PtAg2Cu3 (space group P2/m) was studied in SevenNet-l3i5 (machine-learned potential), where its mean atomic volume equals 14.5 Å3/atom.
Within r2SCAN meta-GGA, Sn3PtBa (space group #107) is found to have a phonon-limited basal-plane resistivity at 300 K of 19.58 uOhm cm, a c-axis resistivity due to electron-phonon scattering at 300 K of 26.90 uOhm cm, an electron-phonon coupling constant λ of 0.333 and an electronic mean free path at T = 300 K of 10.65 nm.
Within DFT-LDA, HgNiYGe2 (space group #119) (+1.5% biaxial strain in the (001) plane) is found to have a mean atomic volume of 17.9 Å3/atom.
Ta2Ca2O7 (space group #227) was studied in DFT-LDA, where its ε∞ (isotropic average) equals 5.006, its polarization-averaged long-wavelength refractive index equals 2.237 and its optical anisotropy Δn (ne − no) equals 0.000.
ZnCl2 (space group I-42d) was studied in SOGGA11, where its ε∞ (isotropic average) equals 2.698, its polarization-averaged long-wavelength refractive index equals 1.643 and its optical anisotropy Δn (ne − no) equals 0.024. In the lab, ZnCl2 (I-42d) shows a refractive index of 1.687 (α, at 589 nm, lower of two principal indices).
Within GGA-PBEsol, Mg3HgS4 (space group #115) is found to have a volumetric mass density of 3.591 g/cm3, an average nearest-neighbor distance of 2.458 angstrom, a unit-cell parameter a of 4.060 angstrom, a unit-cell parameter c of 11.27 angstrom and an average nearest-neighbor distance at the 4-coordinate Mg site of 2.449 angstrom.
InSnRbF6 (space group #1) was studied in GGA-PBEsol, where its formation energy per atom equals -2.49 eV/atom.
Within GGA-PBEsol, CaAgGe (space group P63/mmc) is found to have a Voigt–Reuss–Hill shear modulus of 35.48 GPa, a Hill Young's modulus EH of 88.12 GPa, an elastic modulus C11 of 148.6 GPa, an elastic modulus C12 of 46.79 GPa, an elastic modulus C13 of 39.58 GPa and an elastic modulus C33 of 48.62 GPa.
Within vdW-DF2, BiNbO4 (space group C2) (on the lattice of BiVO4) is found to have a median optical transition energy E_med of 7.045 eV.
YSH (space group #194) (+2% biaxial strain in the (11-20) plane) was studied in vdW-DF-cx, where its strain-induced change in total energy equals 7.673 meV/atom and its mean biaxial stress (tension positive) equals 4.029 GPa.
Zr2YN3 (space group #139) was studied in r²SCAN-L, where its density of states within about 0.2 eV of the Fermi energy equals 0.274 states/eV per atom.
Within MS2, Be5STe4 (space group Imm2) is found to have a calculated electronic band gap of 2.02 eV.
Cu3Ru2 (space group #139) was studied in HSE06 hybrid DFT, where its calculated electronic band gap equals 0.00 eV.
BaZnSi2N4 (space group I-4) was studied in GGA-PBEsol (remark: without LO-TO splitting), where its highest Γ-point phonon frequency equals 897 1/cm.
Within PET-OMAD-S (machine-learned potential), PbSrBr4 (space group #123) is found to have an elastic modulus C44 of 6.97 GPa, a frequency of the highest optical mode at Γ in the computed cell of 127.9 1/cm, a Voigt-Reuss-Hill Poisson ratio ν_VRH of 0.343, an aggregate compressional wave velocity VP of 3.040 km/s, a S-wave velocity of the polycrystalline material of 1.485 km/s and a Debye temperature (elastic) of 156.1 K.
InBa5 (space group #123) (-1.2% biaxial strain in the (100) plane) was studied in GGA-PBEsol, where its lowest q = 0 optical phonon frequency ν_opt (minus sign if imaginary) equals 24.49 1/cm.
Within HSE06 hybrid DFT, In2AlAs3 (space group #182) is found to have a mean atomic volume of 21.6 Å3/atom.
Within HSE06 hybrid DFT, AgPN2 (space group #122) is found to have a calculated electronic band gap of 3.36 eV.
CaS3 (space group #41) (-2.25% biaxial strain in the (001) plane, other dimensions held) was studied in GGA-PBEsol, where its lowest q = 0 optical phonon frequency ν_opt (minus sign if imaginary) equals 20.81 1/cm.
MoCs2OBr5 (space group #107) (+3% biaxial strain in the (001) plane, other dimensions held) was studied in PBEsol+SOC, where its magnetization M equals 0.11 μB/atom.
Within r²SCAN+rVV10+SOC, AlIn4As3Sb2 (space group #160) (+1.5% biaxial strain in the (0001) plane) is found to have a density of states within about 0.2 eV of the Fermi energy of 0.020 states/eV per atom.
Within PBEsol+SOC, Ge5S2Se2Te (space group R3m) (remark: doubtful: it includes the strain energy of another functional's geometry) is found to have a formation energy per atom of -0.19 eV/atom.
Sn2Rh (space group #225) was studied in GGA-PBEsol, where its bulk modulus equals 115 GPa.
Within PET-MAD-S 1.6 (machine-learned potential), Hg2MgSSe2 (space group #36) is found to have a lowest q = 0 optical phonon frequency ν_opt (minus sign if imaginary) of 20.56 1/cm.
SnCd2Cs2Te4 (space group #12) was studied in PET-MAD-S 1.6 (machine-learned potential), where its bulk modulus equals 19 GPa.
Within HSE06 hybrid DFT, Eu2BiSb2 (space group Immm) is found to have a density of states within about 0.2 eV of the Fermi energy of 0.350 states/eV per atom, a DOS spin polarization near EF of 7.94 % and a largest single-site spin moment (m_max) of 6.994 Bohr magnetons.
Within r2SCAN meta-GGA, Ga5InPSb5 (space group #156) is found to have a formation energy per atom of -0.20 eV/atom.
orthorhombic ScLaO3 (space group #62) (+1.2% uniaxial strain along [010]) was studied in r²SCAN+D3(BJ)-ATM, where its strain-induced change in total energy equals 1.228 meV/atom and its stress along the uniaxial loading direction (positive for tension) equals 2.443 GPa.
Within HISS, B2 GaCo (space group #221) is found to have a density of states within about 0.2 eV of the Fermi energy of 0.246 states/eV per atom and an average Fermi velocity of 4.176 10⁵ m/s.
Mo2InCsO8 (space group #164) (on the lattice of RbInMo2O8) was studied in r2SCAN meta-GGA (remark: without LO-TO splitting), where its highest Γ-point phonon frequency equals 1001 1/cm.
Within r2SCAN meta-GGA, AuPt (space group #194) is found to have a ρ(300 K) of 5.7 uOhm cm. As measured, Au0.5Pt0.5 (alloy) has a resistivity of 43.5 μΩ cm (quenched single-phase solid solution, approximate maximum near 50% Au).
ZnNaRb2F6 (space group #225) was studied in GGA-PBEsol, where its mean atomic volume equals 15.0 Å3/atom.